First-principles data

* TiNb2HfC4 (P2/m, #10): vdW-DF E_form -0.86 eV/atom
* Ti2Nb3CN4 (P-6m2): PET-OMat-S (machine-learned potential) E_form -1.04 eV/atom
* CaBeZn2S4 (P3m1): HSE06 hybrid DFT E_form -1.15 eV/atom
* GaRbGeBrCl5 (P1, #1): DFT-LDA E_form -1.35 eV/atom
* ZnSbO2F (P21/m, #11): DFT-LDA (remark: doubtful: it includes the strain energy of another functional's geometry) E_form -1.89 eV/atom
* Ba2CuAl (R3m): DFT (PBEsol) E_form -0.09 eV/atom
* BaCd2Ge2 (I4/mmm): WC E_form -0.40 eV/atom
* ZnAg2GeSeTe3 (Cm, #8): optB88-vdW E_form -0.20 eV/atom